Calculated properties

crystal & symmetry & system & functional & remark & result \\
\hline
the reaction SiH3N(CH3)2* → SiH2N(CH3)2* + H* on Si-terminated CoSi2(111) precovered with 9.0 Cl per nm² & - & 1.12 nm² cell & harmonic transition-state theory on r2SCAN+rVV10//rev-vdW-DF2 & the same calculation in rev-vdW-DF2 missed its lab check on clean surfaces' barriers; the surface itself rearranges; the layer rearranges into a higher form than its reference, and a lower one may exist; may include a further rebuilding of the surface; may be too fast, as any rise to the separated fragments isn't counted & log10 of the forward rate constant in s⁻¹ at 200 °C -4.7; log10 of the forward rate constant in s⁻¹ at 300 °C -1.9; log10 of the forward rate constant in s⁻¹ at 400 °C 0.1; log₁₀ of the reaction probability per gas-surface collision at 300 °C, without blocking by the layer -14.6 \\
bixbyite In2O3 & Ia-3 & Re on the In site, at the In site with 6 O neighbors (average distance 2.18 Å), spin moment 2 μB in the +2 charge state and 3 μB in the +1 charge state, with the +2 charge state in a metastable structure & r²SCAN & the host also self-traps holes; such energies were too low in their lab check & vertical transition energy for radiative hole capture, initial charge state +1 0.46 eV \\
C diffusion along the Σ11 (113)[1-10] symmetric tilt grain boundary in bcc Mo & - & - & RPBE & the same calculation in r2SCAN missed its lab check & activation energy Q for diffusion parallel to [1-10], incl. any defect formation 1.82 eV; activation energy Q for diffusion parallel to [33-2], incl. any defect formation 4.00 eV; minimum activation energy over directions, referenced to bulk diffusion 0.58 eV; difference between grain-boundary and bulk activation energies plus segregation energy (lowest-barrier direction) -2.20 eV \\
cluster of 3 molybdenum atoms on a silanized, (101)-oriented α-cristobalite SiO2 substrate with 2.4 trimethylsilyloxy and 2.4 OH groups per square nanometre & - & not reacted with the substrate & r2SCAN+rVV10 & this method missed its lab check; may include a change of the surface itself; an atom lies within the surface; the two forms lie at unlike depths, so it's no preference of shape; rests on an intact structure that is metastable against reacting with the surface & energy of the heaped or upright form relative to the flat-lying form -0.38 eV \\
monoclinic HfO2 & P21/c & Mg on Hf's site next to Sn on Hf's site, charge -1, spin 1/2, about C1 symmetry, nucleus: Mg with 6 O at 2.01 to 2.25 Å, part of the defect, 2.17 Å from the atom with the most spin & r2SCAN on HSE06 geometries & this charge is never the stable one & magnesium-25 quadrupole coupling constant eQV_zz/h 4.58 MHz; Voronoi spin population of the atom -0.004 electrons \\
InAs (F-43m) with Hg on 1.56% of the In sites (2.8×10²⁰ cm⁻³) & - & periodic array of neutral dopants, at the undoped r2SCAN+rVV10 lattice & r²SCAN & not checked against measurements & change in Fermi level penetration into the valence band caused by the spin–orbit interaction (undoped host, rigid-band model, matched hole concentration) 0.083 eV \\
the reaction Ir(C2H4)2(Cp)* + O* → Ir(cyclo[CCHCHCHCH])(C2H4)2* + OH* on Ir(111) precovered with 7.4 O per nm² & - & 1.61 nm² cell & optB88-vdW//rev-vdW-DF2 & the same calculation in rev-vdW-DF2 missed its lab check on clean surfaces' barriers; the clean surface was searched harder than the layer; the clean surface's cell may differ in width & change in transition-state energy from the clean surface, with both energies relative to the gas 0.48 eV \\
adsorbed atomic H on Si-terminated TaSi2(10-12) precovered with 5.2 × 10¹⁴ Cl atoms/cm² & - & simulation cell of 1.53 nm² in the surface plane & RPBE//rev-vdW-DF2 & the same calculation in rev-vdW-DF2 missed its lab check on clean surfaces & E_f [reference species: H2(g)] -0.20 eV; adsorption energy penalty vs. the clean surface (positive = weaker binding) 0.01 eV \\